{"compound": "Pb2GeS2Se", "space_group": "P3m1", "method": "DFT-PBE", "formation energy from the elements [eV/atom]": -0.43}
{"compound": "Sc2Ge2Te5", "space_group": "P-3m1", "system": "P-3m1 atomic arrangement with 0% mixed pairs", "method": "PET-OMAD-S (machine-learned potential)", "remark": "doubtful: it includes the strain energy of another functional's geometry", "formation energy from the elements [eV/atom]": -0.63}
{"compound": "Nb2ScLiO6", "space_group": "P4/mmm", "method": "MS2", "remark": "doubtful: it includes the strain energy of another functional's geometry", "formation energy from the elements [eV/atom]": -2.38}
{"compound": "MgOsO3", "space_group": "R-3", "method": "DFT (r2SCAN)", "remark": "doubtful: it includes the strain energy of another functional's geometry", "formation energy from the elements [eV/atom]": -1.70}
{"compound": "AlInCu2Se4", "space_group": "P-3m1", "method": "DFT-PBE", "formation energy from the elements [eV/atom]": -0.36}
{"compound": "cubic rubidium germanium tribromide", "method": "DFT-PBE", "formation energy from the elements [eV/atom]": -1.17}
{"compound": "Nb2SnS6", "space_group": "P-3m1", "method": "PBE+D3(BJ)", "formation energy from the elements [eV/atom]": -0.90}
{"compound": "Al3As2Sb", "space_group": "P3m1", "method": "DFT-PBE", "formation energy from the elements [eV/atom]": -0.35}
{"compound": "VCr3Tl2O8", "space_group": "R-3m", "method": "PBE+U", "formation energy from the elements [eV/atom]": -1.92}
{"compound": "Ge2SnTiO6", "space_group": "Amm2", "method": "LAK", "remark": "doubtful: it includes the strain energy of another functional's geometry", "formation energy from the elements [eV/atom]": -1.92}
{"compound": "Cu2SrAs2", "space_group": "P-3m1", "method": "DFT (r2SCAN)", "formation energy from the elements [eV/atom]": -0.51}
{"compound": "MoFe2B4", "space_group": "Immm", "method": "DFT-PBEsol", "formation energy from the elements [eV/atom]": -0.47}
{"compound": "BeCd2S2Se", "space_group": "Imm2", "method": "DFT-PBEsol", "formation energy from the elements [eV/atom]": -0.70}
{"compound": "W2VSi6", "space_group": "Fmmm", "method": "DFT-PBE", "formation energy from the elements [eV/atom]": -0.37}
{"compound": "Mg2CuO3", "space_group": "Immm", "method": "DFT-PBE", "formation energy from the elements [eV/atom]": -1.67}
{"compound": "InGaN2", "space_group": "P4/nmm", "method": "AM05", "remark": "doubtful: it includes the strain energy of another functional's geometry", "formation energy from the elements [eV/atom]": 0.00}
{"compound": "Al2LuLaO6", "space_group": "P21/c", "method": "DFT (r2SCAN)", "formation energy from the elements [eV/atom]": -3.41}
{"compound": "HfNbCN", "space_group": "P4/mmm", "method": "DFT-PBEsol", "formation energy from the elements [eV/atom]": -1.28}
{"compound": "Cd4S2SeTe", "space_group": "P3m1", "system": "P3m1 atomic arrangement with 10% mixed pairs", "method": "MACE-MPA-0 (machine-learned potential)", "formation energy from the elements [eV/atom]": -0.58}
{"compound": "neodymium copper oxide (Nd2CuO4)", "space_group": "I4/mmm", "method": "DFT-PBEsol", "formation energy from the elements [eV/atom]": -2.71}
{"compound": "SnGeO2", "space_group": "Cm", "method": "rev-vdW-DF2", "formation energy from the elements [eV/atom]": -1.26}
{"compound": "AuInAl", "space_group": "F-43m", "method": "DFT-PBE", "formation energy from the elements [eV/atom]": -0.25}
{"compound": "ZrSi3CGe3", "space_group": "Pmm2", "method": "DFT-PBE", "remark": "doubtful: it includes the strain energy of another functional's geometry", "formation energy from the elements [eV/atom]": 0.09}
{"compound": "TaNbSb2", "space_group": "Imm2", "method": "SevenNet-l3i5 (machine-learned potential)", "remark": "doubtful: it relaxed to a cell whose proportions differ from the given one's by over 8%", "formation energy from the elements [eV/atom]": -0.04}
{"compound": "ZrHfN2", "space_group": "R-3m", "method": "DFT (LDA)", "formation energy from the elements [eV/atom]": -2.21}
{"compound": "Ge2SbAlTe5", "space_group": "P3m1", "method": "SCAN", "remark": "doubtful: it includes the strain energy of another functional's geometry", "formation energy from the elements [eV/atom]": -0.14}
{"compound": "Co6TaTi", "space_group": "P4/mmm", "method": "SevenNet-0 (machine-learned potential)", "formation energy from the elements [eV/atom]": -0.27}
{"compound": "Al8P7As", "space_group": "Cm", "method": "PET-OMAD-S (machine-learned potential)", "formation energy from the elements [eV/atom]": -0.28}
{"compound": "tetragonal tungstia", "space_group": "P4/ncc", "method": "DFT-PBE", "formation energy from the elements [eV/atom]": -2.16, "measured": "WO3 (monoclinic, P21/c): formation enthalpy -842.7 kJ/mol (298 K)"}
{"compound": "IrRhNiAl3", "space_group": "P4mm", "method": "PET-OMat-S (machine-learned potential)", "formation energy from the elements [eV/atom]": -0.89}
{"compound": "PbSnBa2O6", "space_group": "I4/m", "method": "optB88-vdW", "formation energy from the elements [eV/atom]": -2.20}
{"compound": "paraelectric lithium metatantalate", "method": "DFT-PBEsol", "formation energy from the elements [eV/atom]": -2.75, "measured": "LiTaO3 (hexagonal, R3c): formation enthalpy -1419.2 kJ/mol (298 K)"}